hybrid DFT (HSE06) predicts that the calcium iridium nitride Ca3IrN (space group Pnma) has a calculated direct band gap of 0.26 eV and a calculated Eg (with SOC) of 0.00 eV.

DFT (r2SCAN) gives potassium aluminate (space group R-3m) a calculated direct band gap of 5.41 eV.

r2SCAN+rVV10 gives the cesium thallium bismuth telluride Cs2TlBiTe3 (space group P2_13) a calculated direct band gap of 1.41 eV.

hybrid DFT (HSE06) gives Ba3Hf3O6(BO3)2 (space group P-62m) a calculated direct band gap of 5.46 eV.

DFT (r2SCAN) gives Ag2CdSiSe2S2 (space group C2) a calculated direct band gap of 1.24 eV.

hybrid DFT (HSE06) predicts that the lithium magnesium zirconium oxide Li2MgZrO4 (space group I-4m2) has a calculated direct band gap of 4.93 eV and a calculated Eg (with SOC) of 4.71 eV.

hybrid DFT (HSE06) predicts that B2SO6 (space group P2_1/c) has a calculated direct band gap of 8.81 eV.

hybrid DFT (HSE06) gives W(N3)6 (space group P-3) a calculated direct band gap of 2.73 eV and a calculated Eg (with SOC) of 2.66 eV.